First-principles data

| formula | space group | case | theory | ΔE_f [eV/atom] |
|---|---|---|---|---|
| Pb2CdSnSe2S2 | Pm | 3 + 3 superlattice | DFT-PBEsol | -0.5 |
| tetragonal CuBSeS | P-4 | SL with (m, n) = (2, 2) | rSCAN | -0.3 |